intermetallic MgTaPt2 in Pmm2, No. 25 by PBEsol => K0 199 GPa
barium iridium rhodium oxide BaIrRhO6 in P312, No. 149 by LDA => formation energy per atom -1.67 eV per atom